Simulation summary

In<sub>4</sub>Ga<sub>3</sub>P<sub>3</sub>As<sub>4</sub> [R3m] (-3% uniaxial strain along [0001]) was studied in PET-OMat-S (machine-learned potential), where its lowest optical phonon at the zone centre (negative if imaginary) equals 27.65 cm⁻¹.